| formula | symmetry | system | theory | remark | bulk modulus [GPa] |
|---|---|---|---|---|---|
| VCo2Sn | #225 | - | HSE12s | doubtful: the cell isn't fully relaxed | 112 |
| Pr2Ru2Al2C | #12 | - | PET-OMat-S (machine-learned potential) | - | 88 |
| HfNb5MoN7 | #107 | - | MACE-MPA-0 (machine-learned potential) | - | 304 |
| Mo2Hf2C3 | R3m | - | MACE-MPA-0 (machine-learned potential) | - | 248 |
| Sc4RhAg3 | #123 | - | DFT-HSE06 | - | 95 |
| calcium indate | #139 | - | r2SCAN+D3(BJ) | doubtful: the cell is unstable against strain in DFT | 144 |
| Mg2Y6N | #225 | - | DFT-HSE06 | - | 53 |
| VCu8 | #139 | - | PET-OMat-S (machine-learned potential) | - | 138 |
| Fe2PdNi5 | #47 | - | SevenNet-0 (machine-learned potential) | - | 165 |
| BaSrZn6In | #164 | P-3m1 atomic arrangement with 100% mixed pairs | DFT-PBEsol | - | 49 |
| CoCu3 | I4/mmm | - | DFT-PBEsol | - | 180 |
| Sn5S4Se | #87 | - | DFT-PBEsol | - | 60 |
| Al6P2AsSb3 | #156 | - | SevenNet-l3i5 (machine-learned potential) | - | 57 |
| Nb3In | #123 | - | MACE-MPA-0 (machine-learned potential) | - | 135 |
| Sc3Au2Cu | #164 | - | DFT-r2SCAN | - | 108 |
| NbWMoCo5 | #38 | - | PET-OMat-S (machine-learned potential) | - | 228 |